Simulation summary

[r2SCAN] a-InGaZnO4, Zn atom (bonded to 3 O; to 4 O without the defect; 2.67 Å from the defect) at an O vacancy holding two H (charge +2; as one H on metal and a hydroxyl; the missing O was bonded to 2 In and 1 Zn; nearest metals In at 2.0 Å, In at 2.3 Å, Zn at 2.7 Å, Ga at 3.4 Å and Ga at 3.6 Å) (remark: not checked against measurements; a learned potential made the glass; the structure isn't a minimum in HSE06; without the cell's charged background, about 0.2 eV higher per unit of positive charge; with the core hole its sign may differ): Zn 1s binding energy shift in the initial-state approximation, relative to the Zn mean in the pristine film = 0.45 eV, Zn 1s binding energy shift in the initial-state approximation, relative to the same atom without the defect = 0.87 eV
[r2SCAN] amorphous indium gallium zinc oxide with an atomic ratio of In:Ga:Zn = 1:1:4, Zn atom (bonded to 5 O; to 4 O without the defect; 2.65 Å from the defect) at interstitial H (charge -1; as a hydroxyl; nearest metals Zn at 2.5 Å, Zn at 2.6 Å, In at 2.7 Å, In at 2.8 Å and Zn at 2.9 Å) (remark: not checked against measurements; a learned potential made the glass; it may ionize in a larger cell; metals trap two of the electrons, and in HSE06 such forms are almost never as stable as charge +1; without the cell's charged background, about 0.2 eV higher per unit of positive charge; with the core hole its sign may differ): Zn 1s binding energy shift in the initial-state approximation, relative to the Zn mean in the pristine film = -0.05 eV, Zn 1s binding energy shift in the initial-state approximation, relative to the same atom without the defect = 0.05 eV
[r2SCAN] amorphous indium gallium zinc oxide with an atomic ratio of In:Ga:Zn = 1:1:2, Zn atom (bonded to 5 O; 3.70 Å from the defect) at an O vacancy holding one H (charge -1; as H on metal; the missing O was bonded to 1 In and 2 Zn; nearest metals Zn at 1.6 Å, Zn at 1.9 Å, In at 2.0 Å, Zn at 3.0 Å and Zn at 3.1 Å) (remark: not checked against measurements; a learned potential made the glass; it may ionize in a larger cell; metals trap two of the electrons, and in HSE06 such forms are almost never as stable as charge +1; without the cell's charged background, about 0.2 eV higher per unit of positive charge; with the core hole its sign may differ): Zn 1s binding energy shift in the initial-state approximation, relative to the Zn mean in the pristine film = 0.25 eV, Zn 1s binding energy shift in the initial-state approximation, relative to the same atom without the defect = -0.08 eV